First-principles data

[r²SCAN] Al6Ga6MgSm4 (Im-3m) (remark: 4f moments left out): magnetic moment per atom = 0.00 μB per atom
[r²SCAN] W5Re3 (P-4m2): magnetic moment per atom = 0.00 μB per atom
[r2SCAN+rVV10] PtHgZn (I4mm): magnetic moment per atom = 0.00 μB per atom
[r²SCAN] magnesium hexafluorogermanate (R-3): magnetic moment per atom = 0.00 μB per atom
[HSEsol] Cd3MgP8Si4 (P-4): magnetic moment per atom = 0.00 μB per atom
[r²SCAN] LuZrCo4 (F-43m): magnetic moment per atom = 0.62 μB per atom
[r2SCAN+U] O6P2V (C2/c): magnetic moment per atom = 0.00 μB per atom
[r²SCAN] GeO6Zn4 (P3): magnetic moment per atom = 0.00 μB per atom
[r²SCAN] CaHfV2O8 (I-4): magnetic moment per atom = 0.00 μB per atom
[r²SCAN] Ca2LaInTe4 (I4/mmm): magnetic moment per atom = 0.00 μB per atom
[r²SCAN] Ga2LaNi (C2/m): magnetic moment per atom = 0.00 μB per atom
[r²SCAN] BiMgO6Sb (P4_2nm): magnetic moment per atom = 0.00 μB per atom